Q: What does r2SCAN+SOC give for electrons in the conduction band of cubic trizinc dinitride (remark: The undoped crystal's own electrons and holes change the coefficient by 10 μV/K or more up to 10¹⁸ per cm³ at 600 K and up to 10¹⁹ at 900 K, and the second set's often at heavier doping and lower temperature too. Those values hang on the gap, and on giving electrons and holes the same relaxation time. r2SCAN usually makes a gap too narrow. HSE06 gives these bands a gap of 0.93 eV)?
A: The largest ratio of power factor to scattering time at room temperature with a thermopower of at least 100 μV/K in magnitude is 0.54 ×10¹⁰ W/(m K² s) and the largest ratio of power factor to scattering time at 600 K with a thermopower of at least 100 μV/K in magnitude is 1.5 ×10¹⁰ W/(m K² s).